DFT results

Task: estimate the HSE06 (partly with r²SCAN force constants) + T-matrix and Boltzmann transport result for Ta(C) in 4H-silicon carbide (space group P6_3mc) (4H polytype, C k site, charge state +1, Ta relaxed off-site, free-carrier scattering neglected, defect concentration 1×10²⁰ cm⁻³, directionally averaged) (remark: the same calculation in r2SCAN missed its lab check on dopants that give free carriers; the defect's scattering is probably a little low; from a small supercell, whose images affect the defect strongly).
Answer: κ_L at 200 K 144 W m⁻¹ K⁻¹, κ_L at 400 K 85.5 W m⁻¹ K⁻¹ and κ_L at 600 K 65.8 W m⁻¹ K⁻¹